First-principles data

Task: estimate the r2SCAN+rVV10 result for a neutral Zr vacancy (site 2 of 3) in YZr5N6 in C2/m (36-atom cell, from the pure elements) (remark: doubtful: it includes the strain energy of another functional's geometry).
Answer: defect formation enthalpy ΔHf 3.08 eV

Task: estimate the r²SCAN result for a V_C× center (site 1 of 3) in tetragonal Zr8C4O in P-4m2 (26-atom cell, from the pure elements).
Answer: defect formation enthalpy ΔHf 2.44 eV